First-principles data

Within r2SCAN, monoclinic NiCo₄Fe₃B₄ [Cm, #8] is found to have a lattice constant a of 7.085 Å, a lattice constant b of 4.153 Å and a lattice constant c of 7.174 Å.

The (100) surface of URh2Ge2 [P4/nmm] (6.2 Å film) was studied in r2SCAN (remark: not the ground state; doubtful: it includes the strain energy of another functional's geometry), where its surface energy equals 1.57 J/m2.

Within PBEsol, the (112̄0) surface plane of trigonal BaSbAsO₆ [P312, #149] (10.3 Å thick) is found to have a surface energy of 0.87 J/m2.

The (100) surface plane of tetragonal InPt₈ [I4/mmm, #139] (12.6 Å thick) was studied in HSE06, where its density of states within about 0.2 eV of the Fermi level equals 0.768 states/eV per atom.

Within MVS, a neutral Ba vacancy in Ba4P2S [I41/amd] (28-atom cell) (remark: doubtful: differences from other cells or methods may come from unequal k-meshes, smearings or other settings) is found to have a largest spin moment on one atom of 0.297 μB.

monoclinic Al₂Ga₂Ag₃CuTe₈ [C2, #5] was studied in PBEsol, where its volume equals 29.1 Å³/atom.

Within r2SCAN, monoclinic Cu₈V₃Nb [C2/m, #12] is found to have a mean distance from Nb to its 12 nearest neighbours of 2.644 Å and a mean distance from V to its 12 nearest neighbours of 2.596 Å.

Within HSE06, the (001) surface plane of orthorhombic MgK₂H₃F [Immm, #71] (13.3 Å thick) is found to have a distance between the film's outermost nuclei of 10.76 Å and a shortest distance between two atoms of 1.998 Å.

The (001) surface plane of orthorhombic Y₂GeAs [Cmcm, #63] (6.0 Å thick) was studied in r2SCAN, where its work function equals 3.16 eV.

The (001) surface plane of tetragonal Fe₄YbGe₂ [P4₂/mnm, #136] (9.4 Å thick) was studied in r2SCAN (remark: 4f moments left out), where its density of states within about 0.2 eV of the Fermi level equals 0.781 states/eV per atom, its spin polarisation near the Fermi level equals -31.29 % and its largest spin moment on one atom equals 2.742 μB.

Within r2SCAN, PdNiCu2 [R-3m] is found to have a magnetic moment of 0.11 μB/atom.

The (110) surface of VWGe4 [C2/m] (9.1 Å film) was studied in PBEsol, where its work function equals 4.86 eV.

tetragonal Ta₂TiHfGe₂ [I4mm, #107] was studied in PET-MAD-S 1.6 (machine-learned potential), where its volume equals 17.7 Å³/atom.

In substituting for Ge in MnGaGe [P4/nmm] (1 in 8) was studied in PBEsol+DMFT, where its largest lasting moment of a d shell in the paramagnet equals 2.624 μB and its largest instantaneous moment of a d shell equals 3.043 μB.

The (110) surface plane of tetragonal AgCs₅Br₄ [I4/mmm, #139] (7.2 Å thick) was studied in PBEsol, where its calculated smallest direct gap equals 2.156 eV.

A neutral vacant Li site (site 3 of 5) in monoclinic Li₈TeSe₃O₁₆ [P2, #3] (periodic cell with 28 atoms) was studied in RS-DDH, where its net spin moment of the cell equals 1 μB.

A (10-10) film of Zr6VGa2 (about 13 Å thick (on the ordered crystal's own axes), with Al for the outermost Ga) was studied in optPBE-vdW, where its work function equals 3.83 eV.

Within MACE-MPA-0 (machine-learned potential), cubic Pt₆CoFe [Fm3̄m, #225] is found to have a formation energy of -0.13 eV/atom.

Within r2SCAN, CuNiV2O7 [Cc] is found to have a bulk modulus of 94 GPa.

A neutral At-on-Cd antisite defect in a sheet of CdAt₂ (periodic cell with 36 atoms) was studied in r2SCAN, where its height between the outermost atoms equals 3.850 Å, its mean outward shift of the defect site's first shell of neighbours equals 0.336 Å and its largest shift of a host atom equals 0.344 Å.

Within MACE-MPA-0 (machine-learned potential), monoclinic PtNbGe [P2₁/m, #11] is found to have a formation energy of -0.52 eV/atom.

Within HSE06, a neutral Cu-on-Au antisite defect in tetragonal CuAu₂Pd₅ [I4/mmm, #139] (32-atom supercell, elemental reference states) (remark: doubtful: it includes the strain energy of another functional's geometry) is found to have a formation energy of -0.04 eV.

Au3Ag [P63/mmc] was studied in PBEsol, where its density of states within about 0.2 eV of the Fermi level equals 0.325 states/eV per atom.

As substituting for Si in Mg2LaSi2 [I4/mmm] (6.25% As) was studied in HSE06, where its density of states within about 0.4 eV of the Fermi level equals 0.340 states/eV per atom.